We ran r2SCAN on ZnNiCaSi₂ [#119] and found that its ρλ figure of merit along the worst transport axis is 14.8 ×10⁻¹⁶ Ω m².
When Zn₄Ag₂Sc₃ [#12] is calculated with r2SCAN, the ρλ figure of merit along the worst transport axis is 19.3 ×10⁻¹⁶ Ω m².
We ran r2SCAN on SnPtNi [#11] and found that its ρλ figure of merit along the worst transport axis is 13.9 ×10⁻¹⁶ Ω m² and its current spin polarization is 14 %.
We ran r2SCAN on PdLaO₃ [#62] and found that its ρλ figure of merit along the worst transport axis is 50.0 ×10⁻¹⁶ Ω m².
We ran r2SCAN on CrGeAsO [#26] and found that its ρλ figure of merit along the worst transport axis is 188 ×10⁻¹⁶ Ω m².
We ran r2SCAN on OsSr₃O₆ [#2] and found that its ρλ figure of merit along the worst transport axis is 324 ×10⁻¹⁶ Ω m².
We ran r2SCAN on Na2BaCd2Sn2 [R-3m] and found that its ρλ figure of merit along the worst transport axis is 145 ×10⁻¹⁶ Ω m².
When Sc4RhAgGa2 [R-3m] is calculated with r2SCAN, the ρλ figure of merit along the worst transport axis is 17.6 ×10⁻¹⁶ Ω m².
We ran r2SCAN on CuPt₆W [#123] and found that its ρλ figure of merit along the worst transport axis is 24.7 ×10⁻¹⁶ Ω m².
We ran r2SCAN on SnZn₁₆Sc₂ [#160] and found that its ρλ figure of merit along the worst transport axis is 22.2 ×10⁻¹⁶ Ω m².
We ran r2SCAN on SrPd2Au10 [Fmmm] and found that its ρλ figure of merit along the worst transport axis is 20.5 ×10⁻¹⁶ Ω m².
When ordered Sr₀.₇₅Ca₀.₂₅Zn₂ [#160] is calculated with r2SCAN, the ρλ figure of merit along the worst transport axis is 13.2 ×10⁻¹⁶ Ω m².
When Fe₅Cr [#65] is calculated with r2SCAN, the ρλ figure of merit along the worst transport axis is 16.0 ×10⁻¹⁶ Ω m² and the current spin polarization is 21 %.
When CaMgIn4 [Immm] is calculated with r2SCAN, the ρλ figure of merit along the worst transport axis is 22.4 ×10⁻¹⁶ Ω m².
When CuIrLa₂ [#38] is calculated with r2SCAN, the ρλ figure of merit along the worst transport axis is 17.3 ×10⁻¹⁶ Ω m².
We ran r2SCAN on Sn₂AgCaS₄ [#10] and found that its ρλ figure of merit along the worst transport axis is 45.1 ×10⁻¹⁶ Ω m².
We ran r2SCAN on Sc₄Sb₂AsSe [#10] and found that its ρλ figure of merit along the worst transport axis is 25.9 ×10⁻¹⁶ Ω m².
When RuSmGe [#62] is calculated with r2SCAN, the ρλ figure of merit along the worst transport axis is 36.3 ×10⁻¹⁶ Ω m².
We ran r2SCAN on YScTa2Ge2 [P4mm] and found that its ρλ figure of merit along the worst transport axis is 44.6 ×10⁻¹⁶ Ω m² and its current spin polarization is 21 %.
When Y₆CP₂Te₃ [#12] is calculated with r2SCAN, the ρλ figure of merit along the worst transport axis is 59.6 ×10⁻¹⁶ Ω m².
We ran r2SCAN on Pt₂PdLa₄ [#12] and found that its ρλ figure of merit along the worst transport axis is 27.7 ×10⁻¹⁶ Ω m².
When Cr₅Mo [#65] is calculated with r2SCAN, the ρλ figure of merit along the worst transport axis is 43.1 ×10⁻¹⁶ Ω m².
When Ir₄ScLa₂Sb₃ [#115] is calculated with r2SCAN, the ρλ figure of merit along the worst transport axis is 29.4 ×10⁻¹⁶ Ω m².
We ran r2SCAN on ordered TaW₀.₇₅Mo₀.₂₅ [#47] and found that its ρλ figure of merit along the worst transport axis is 8.84 ×10⁻¹⁶ Ω m².
When Al₂CuFe₂ [#166] is calculated with r2SCAN, the ρλ figure of merit along the worst transport axis is 42.3 ×10⁻¹⁶ Ω m².
When SnPd₃Ca₃ [#63] is calculated with r2SCAN, the ρλ figure of merit along the worst transport axis is 36.8 ×10⁻¹⁶ Ω m².
We ran r2SCAN on Sn₂Cu₂Ce [#129] and found that its ρλ figure of merit along the worst transport axis is 22.5 ×10⁻¹⁶ Ω m².
When Co₅MnTi₆ [#71] is calculated with r2SCAN, the ρλ figure of merit along the worst transport axis is 18.8 ×10⁻¹⁶ Ω m² and the current spin polarization is 27 %.
When Ni4RhCu7 [P-1] is calculated with r2SCAN, the ρλ figure of merit along the worst transport axis is 25.4 ×10⁻¹⁶ Ω m².
When GaPtPdLa [#164] is calculated with r2SCAN, the ρλ figure of merit along the worst transport axis is 21.5 ×10⁻¹⁶ Ω m².
We ran r2SCAN on AgCu₃ [#15] and found that its ρλ figure of merit along the worst transport axis is 8.86 ×10⁻¹⁶ Ω m².
We ran r2SCAN on Al₄Fe₃ [#139] and found that its ρλ figure of merit along the worst transport axis is 20.5 ×10⁻¹⁶ Ω m² and its current spin polarization is 48 %.